crystal  space group  functional  result
SrPoO3  Pnma  r2SCAN+rVV10  formation energy from the elements -2.0 eV atom⁻¹
Rb2Sn2O3  R-3m  HSE06  calculated E_g^dir 1.79 eV; density 4.58 g/cm3; E_hull (compound itself excluded from the hull) -57 meV atom⁻¹
LaMg2NiIn2  Cmcm  r2SCAN  charge-current spin polarization P_j (majority spin positive) 0.0 %; smallest principal value of the plasma frequency tensor 2.91 eV; largest principal plasma frequency 4.83 eV; ρλ 18.1 10⁻¹⁶ Ω m²; resistivity × electron MFP, best axis 10.9 10⁻¹⁶ Ω m²; ρ × λ (worst-case axis) 31.0 10⁻¹⁶ Ω m²
TaTcSb  F-43m  r2SCAN  formation energy from the elements -0.1 eV atom⁻¹
ScGaO3  R3m  r2SCAN  high-frequency dielectric constant 4.14; lowest Γ-point optical vibrational wavenumber 158 cm^-1; highest optical phonon frequency for q → 0 including the nonanalytic term 720 cm^-1
Mg2MnAs2  P-3m1  r2SCAN+rVV10  density 4.10 g/cm3; E_hull (compound itself excluded from the hull) 105 meV atom⁻¹; cohesive energy of the solid 3.20 eV atom⁻¹
GaO (gallium monoxide)  P63/mmc  HSE06  calculated E_g^dir 2.37 eV
La2AgSeBr5  Pm  r2SCAN  r2SCAN high-frequency relative permittivity 5.11